r²SCAN+SOC run on Sc2Rh6B [Fm-3m], (111) surface, 4.6 Å film (remark: doubtful: it includes the strain energy of another functional's geometry) finished: E_surf = 2.25 J m-2
GGA-PBEsol run on SrCuNiP2 [I-4m2], (100) surface, 10.0 Å film finished: E_surf = 1.13 J m-2
LDA run on AuHgS [C2/m, No. 12], (001) face, t_film = 12.9 Å (remark: doubtful: it includes the strain energy of another functional's geometry) finished: E_surf = 0.71 J m-2
SevenNet-0 (machine-learned potential) run on V2WRh [P4/mmm], (110) surface, 8.6 Å film finished: E_surf = 2.47 J m-2
HSE06 run on IrCo2Pt [R-3m, No. 166], (11-20) face, t_film = 5.3 Å (remark: doubtful: it includes the strain energy of another functional's geometry) finished: E_surf = 2.13 J m-2
HSE03 run on TaCo3 [P63/mmc, No. 194], (0001) face, t_film = 6.2 Å (remark: doubtful: it includes the strain energy of another functional's geometry) finished: E_surf = 1.24 J m-2
HSE06 run on MnPt6Ni5 [P2/m, No. 10], (001) face, t_film = 6.5 Å (remark: doubtful: it includes the strain energy of another functional's geometry) finished: E_surf = 1.44 J m-2
r²SCAN run on half-Heusler HfRhAs [F-43m], (110) surface, 10.6 Å film finished: E_surf = 1.85 J m-2
vdW-DF run on ThCr2Si2-type BaRu2As2 [I4/mmm, No. 139], (101) face, t_film = 7.8 Å (remark: doubtful: it includes the strain energy of another functional's geometry) finished: E_surf = 1.17 J m-2
GGA-PBEsol run on V2CS [R-3m, No. 166], (11-20) face, t_film = 9.1 Å finished: E_surf = 2.35 J m-2
r²SCAN+D4 run on Al2TeSe4 [I4/m], (100) surface, 11.2 Å film (remark: doubtful: it includes the strain energy of another functional's geometry) finished: E_surf = 0.33 J m-2
MACE-MPA-0 (machine-learned potential) run on SrLaCo [Cmcm, No. 63], (100) face, t_film = 7.8 Å finished: E_surf = 0.48 J m-2
r²SCAN+SOC run on LaTi2Ga4 [I4/mmm, No. 139], (100) face, t_film = 3.4 Å (remark: doubtful: it includes the strain energy of another functional's geometry) finished: E_surf = 1.56 J m-2
HSE12s run on Co2WSi2 [I4/mmm, No. 139], (100) face, t_film = 5.3 Å (remark: doubtful: it includes the strain energy of another functional's geometry) finished: E_surf = 2.68 J m-2
HSE06 run on Ni3Sb [I4/mmm], (100) surface, 3.7 Å film (remark: doubtful: it includes the strain energy of another functional's geometry) finished: E_surf = 1.75 J m-2
mBEEF run on MnPtCuAl [F-43m], (110) surface, 10.6 Å film (remark: doubtful: it includes the strain energy of another functional's geometry) finished: E_surf = 1.46 J m-2
PET-MAD-S 1.6 (machine-learned potential) run on Ag2GaAl6 [C2/m, No. 12], (100) face, t_film = 16.9 Å (remark: doubtful) finished: E_surf = 1.11 J m-2
PET-OMat-S (machine-learned potential) run on ZrTiSi4 [Pmma, No. 51], (100) face, t_film = 3.6 Å finished: E_surf = 1.54 J m-2
r²SCAN+rVV10 run on MnAlGe [Pnma, No. 62], (100) face, t_film = 12.4 Å (remark: doubtful: it includes the strain energy of another functional's geometry) finished: E_surf = 1.76 J m-2
MACE-MPA-0 (machine-learned potential) run on Ba2PbF6 [Immm, No. 71], (001) face, t_film = 19.2 Å finished: E_surf = 0.53 J m-2
LDA run on MgSnSi2O6 [C2/c, No. 15], (001) face, t_film = 5.1 Å (remark: doubtful: it includes the strain energy of another functional's geometry) finished: E_surf = 0.80 J m-2
GGA-PBEsol run on GaAl4P4As [Imm2, No. 44], (100) face, t_film = 5.8 Å finished: E_surf = 0.99 J m-2
GGA-PBEsol run on ZrPd2O6 [P-31m, No. 162], (11-20) face, t_film = 10.2 Å finished: E_surf = 1.66 J m-2
HSEsol run on Fe3Pd5 [P4/mmm, No. 123], (110) face, t_film = 7.6 Å (remark: doubtful: it includes the strain energy of another functional's geometry) finished: E_surf = 1.78 J m-2